Compound & Space group & Theory & Remark & E − E(WC-type) [meV atom⁻¹] \\
\hline
cubic WP (tungsten phosphide) & Fm-3m, no. 225 & r2SCAN & doubtful: it includes the strain energy of another functional's geometry & 854.3 \\
MoP & Fm-3m & LDA & doubtful: it includes the strain energy of another functional's geometry & 699.9 \\